The reaction HF(g) → HF(surface, split or whole) on initially bare Si(111), with adatoms and rest atoms (2×2), after adsorbing 3.9 HF per nm² (1.53 nm² cell) was studied in rev-vdW-DF2//r2SCAN+rVV10 (remark: r2SCAN+rVV10 missed its lab check on metals; a rebuilt layer, which a real surface needn't reach), where its average reaction energy from zero to this coverage equals -2.62 eV and its average reaction energy from 2.0 per nm² to this coverage equals -2.34 eV.